MgHfSiO₅ (space group Cc, monoclinic) (at 8 GPa) was studied in HSE06+BSE, where its binding energy of the lowest Q = 0 exciton equals 0.835 eV, its spectral position of the lowest-energy bright exciton equals 5.487 eV and its refractive index at λ = 589 nm from the Bethe–Salpeter equation equals 1.900. hexagonal InFeO₃ (at 12 GPa) was studied in MACE-MPA-0 (machine-learned potential) (remark: not the ground state), where its lowest optical phonon frequency at Γ (imaginary shown as negative) equals 75.42 1/cm. Within PET-OMAD-S (machine-learned potential), InGa3AlAs5 (space group R3m) (remark: without LO-TO splitting) is found to have a highest optical phonon frequency at Γ of 358 1/cm. Within SevenNet-l3i5 (machine-learned potential), NbAuAl (space group P6₃/mmc, hexagonal) is found to have a ΔEf of -0.38 eV/atom. Within r²SCAN+SOC, CsKH2Cl4 (space group I422) is found to have a calculated Eg (direct) of 5.995 eV. TiZrInGa (space group P4mm) was studied in PBEsol, where its ΔEf equals -0.42 eV/atom. Within PET-OMat-S (machine-learned potential), MgZnSi₂As₄ (space group I4̄, tetragonal) is found to have a volume per atom of 23.2 Å3/atom. SmIr₂Sn₂ (space group I4/mmm, tetragonal) was studied in r2SCAN, where its ΔEf equals -0.50 eV/atom. Cd2TiO4 (space group C2/m) was studied in r2SCAN, where its mean distance between the titanium site and the 6 closest atoms equals 1.993 Å. Bi₂SnO₅ (space group Cmc2₁, orthorhombic) was studied in LDA, where its calculated Eg (direct) equals 1.981 eV. Within r2SCAN, KRbLaYTe₄ (space group P2/m, monoclinic) (-1.6% biaxial strain in the (001) plane) (remark: without LO-TO splitting) is found to have a highest optical phonon frequency at Γ of 169 1/cm. InAl₂GaBAs₅ (space group Cm, monoclinic) (+2% biaxial strain in the (001) plane) was studied in revPBE0, where its calculated band-gap energy equals 2.07 eV. Ag₂HgCl₂Br₂ (space group C2, monoclinic) (+2.25% shear strain between [001] and [010]) was studied in r2SCAN, where its ΔE vs. the undeformed cell equals 0.194 meV atom⁻¹ and its τ equals 0.091 GPa. InGa₅Sb₆ (space group P3m1, trigonal) was studied in r2SCAN, where its length of lattice vector a equals 4.387 Å, its cell length c equals 21.50 Å, its calculated density equals 5.533 g cm⁻³ and its mean nearest-neighbour distance equals 2.664 Å. C₂HgN₂S₂ (space group C2/m, monoclinic) (at 2 GPa) was studied in LDA, where its lowest optical phonon frequency at Γ (imaginary shown as negative) equals 37.35 1/cm. HgZnTe2 (space group Pmc21) was studied in MN15-L, where its calculated Eg (direct) equals 0.574 eV.